DFT (LDA) predicts that LaYRu2Co2B4 in C222, orthorhombic (ε = +1.5% along [100], all other strain components zero) has a density of states within about 0.2 eV of the Fermi energy of 0.261 states/eV per atom.

HISS gives YTa2Ru3 in P4/mmm a density of states within about 0.2 eV of the Fermi energy of 0.589 states/eV per atom.

DFT-HSE06 gives Tl4SbBi3 in P-43m, cubic a density of states within about 0.2 eV of the Fermi energy of 0.121 states/eV per atom, a Voigt–Reuss–Hill shear modulus of 13.56 GPa, a Young's modulus (Voigt–Reuss–Hill average) of 35.63 GPa, an elastic stiffness coefficient c11 of 43.28 GPa, an elastic stiffness coefficient c12 of 26.24 GPa and an elastic stiffness coefficient c44 of 18.52 GPa.

DFT-PBEsol gives AuGa in P21/m, monoclinic (using the AuSn cell parameters) a density of states within about 0.2 eV of the Fermi energy of 0.344 states/eV per atom, a ⟨vF⟩ of 9.433 10⁵ m/s, an orientationally averaged unscreened plasma frequency of 7.061 eV and a product of resistivity and electron mean free path, averaged over directions of 11.15 10⁻¹⁶ Ω m².

DFT-PBEsol predicts that HfTaAl in Ima2, orthorhombic (using the HfTaGa cell parameters) has a density of states within about 0.2 eV of the Fermi energy of 0.494 states/eV per atom, an orientationally averaged unscreened plasma frequency of 2.997 eV and a product of resistivity and electron mean free path, averaged over directions of 22.21 10⁻¹⁶ Ω m².

mBEEF predicts that Ta2ZrAsP2 in Amm2, orthorhombic has a density of states within about 0.2 eV of the Fermi energy of 0.712 states/eV per atom.

DFT-PBEsol predicts that SnHgBe2Te4 in P3m1, trigonal has a density of states within about 0.2 eV of the Fermi energy of 0.312 states/eV per atom.

DFT-PBEsol gives Ga2N in I41/amd, tetragonal a density of states within about 0.2 eV of the Fermi energy of 0.539 states/eV per atom.

HSEsol gives TiTaPtAl3 in Amm2, orthorhombic a density of states within about 0.2 eV of the Fermi energy of 0.292 states/eV per atom.

DFT-PBEsol predicts that PbGeTe4 in I422, tetragonal (+1% isotropic strain within the (001) plane) has a density of states within about 0.2 eV of the Fermi energy of 0.209 states/eV per atom.

HISS gives HfCuZn6 in P4/mmm, tetragonal a density of states within about 0.2 eV of the Fermi energy of 0.242 states/eV per atom.

OFR2 predicts that HfTaSi2 in P4/mmm, tetragonal (using the HfTaAl2 cell parameters) has a density of states within about 0.2 eV of the Fermi energy of 0.607 states/eV per atom.